The reaction OH(surface) + 1/2 F2(g) → F(surface) + 1/2 O2(g) + 1/2 H2(g) on α-cristobalite SiO2(101) with 4.9 single silanols per nm², after replacing 1.2 OH per nm² by F (1.63 nm^2 surface supercell) was studied in r2SCAN+rVV10 (remark: not checked against measurements), where its average ΔE of reaction over the coverage range from zero to the present coverage equals -0.68 eV.

Within HSE06 on r2SCAN geometries, an O atom (bonded to 1 Ga and 2 Zn; 3.74 Å from the defect) at an O vacancy holding one H (charge +1; as H on metal; the missing O was bonded to 3 In; nearest metals In at 1.9 Å, In at 2.1 Å, In at 2.1 Å, Zn at 3.2 Å and Zn at 3.4 Å) in low-density amorphous InGaZnO4 (4.75 g/cm³) (remark: such values missed their lab check; a learned potential made the glass) is found to have an electric quadrupole coupling constant C_Q of the O-17 nucleus of 4.75 MHz.